Simulation summary

Al2S3 [R-3c] | DFT (PBEsol) | theoretical smallest valence-to-conduction band gap at the same k-point 2.681 eV; vs expt.: Al2S3 (P61): band gap 4.1 eV
Li5P3Ti [C2/c] | DFT (LDA) (remark: doubtful: it includes the strain energy of another functional's geometry) | heat of formation -0.77 eV atom⁻¹
GeO8Si2Zr [C2/m], +0.8% biaxial strain in the (001) plane | DFT (PBEsol) | conduction-band effective mass 0.88 m_0
Ni2GeSi [Pmn21], +2% uniaxial strain along [100] | WC | density of states N(E) averaged over approximately EF ± 0.2 eV 0.278 states/eV per atom
Nb2O8ScY [P2] | DFT (PBEsol) | conduction-band effective mass 2.10 m_0
Hf3N8Sn3 [R-3m], -2% biaxial strain in the (11-20) plane | DFT (PBE) | cell volume per atom 13.2 Å³ per atom
HfO8Si2Ti [Immm] | DFT (PBE) | lowest optical-branch frequency at the BZ center (negative for an imaginary mode) 74.13 1/cm
O3ScY [Pm-3m] | SevenNet-0 (machine-learned potential) | heat of formation -3.10 eV atom⁻¹